First-principles data

We ran GGA-PBEsol on Y2Pt3PdCd2 in P3m1 (remark: without LO-TO splitting) and found that its highest zone-center phonon frequency is 180 cm⁻¹.
We ran GGA-PBEsol on Cs2HfF4Cl2 in C2/m and found that its formation energy is -3.01 eV per atom.
When CLaRu2Si2Y in Cm is calculated with HSE06 hybrid DFT, the volume is 17.6 Å³ per atom.
We ran rVV10 on C24H12Cl4N4O2S8 in P-1 (at 6 GPa) and found that its density of states within about 0.4 eV of the Fermi level is 0.068 states/eV per atom.